Calculations on the gas-phase dissociation YPhCl2 → YPhCl + Cl with r2SCAN-D4//ωB97X-D3(BJ) (remark: not checked against measurements) yield a bond dissociation energy at 0 K of 5.35 eV.
With CCSD(T)//ωB97X-D3(BJ), we obtain for the gas-phase dissociation YCl2(NMe2) → YCl(NMe2) + Cl (remark: not checked against measurements) a bond dissociation energy at 0 K of 5.39 eV.
Calculations on the gas-phase dissociation In(OH)(Me-amd)2 → In(Me-amd)2 + OH (Me-amd: N,N'-dimethylacetamidinato) with r2SCAN-D4//ωB97X-D3(BJ) (remark: not checked against measurements) yield a bond dissociation energy at 0 K of 3.76 eV.
With ωB97M-V//ωB97X-D3(BJ), we obtain for the gas-phase dissociation NbCl4(NHtBu) → NbCl3(NHtBu) + Cl (remark: not checked against measurements) a bond dissociation energy at 0 K of 2.83 eV.
Calculations on the gas-phase dissociation Co(acac)(C4H6) → Co(acac) + 1,3-C4H6 (acac: acetylacetonato, ligand: butadiene) with ωB97M-V//ωB97X-D3(BJ) (remark: not checked against measurements; spin-contaminated) yield a bond dissociation energy at 0 K of 1.92 eV.
Calculations on the gas-phase dissociation Y(NHMe)3 → Y(NHMe)2 + NHMe with ωB97M-V//ωB97X-D3(BJ) (remark: not checked against measurements) yield a bond dissociation energy at 0 K of 3.84 eV.
Calculations on ScCl3·THF(g) → ScCl3(g) + THF(g) (thf: tetrahydrofuran) with r2SCAN-D4//ωB97X-D3(BJ) (remark: not checked against measurements) yield a bond dissociation energy at 0 K of 1.65 eV.
Calculations on the gas-phase dissociation YH(NMe2)2 → Y(NMe2)2 + H with PBE0-D3(BJ)//ωB97X-D3(BJ) (remark: not checked against measurements) yield a bond dissociation energy at 0 K of 2.91 eV.
Calculations on the gas-phase dissociation SiCl3(hmds) → SiCl3 + hmds (hmds: bis(trimethylsilyl)amido) with r2SCAN-D4//ωB97X-D3(BJ) (remark: not checked against measurements) yield a bond dissociation energy at 0 K of 4.41 eV.
Calculations on the gas-phase bond fission of MoFCl5 yielding MoCl5 + F with CCSD(T)//ωB97X-D3(BJ) (remark: not checked against measurements; some of this molecule's thresholds have a large triples correction) yield a bond dissociation energy at 0 K of 2.80 eV.
Calculations on the gas-phase dissociation Mo(EtCp)H2 → Mo(EtCp)H + H with CCSD(T)//ωB97X-D3(BJ) (remark: not checked against measurements; a ground state's spin is unsure) yield a bond dissociation energy at 0 K of 2.76 eV.
With ωB97M-V//ωB97X-D3(BJ), we obtain for the reaction Cr(CO)5(OH2)(g) → Cr(CO)4(OH2)(g) + CO(g) (remark: not checked against measurements) a bond dissociation energy at 0 K of 1.28 eV.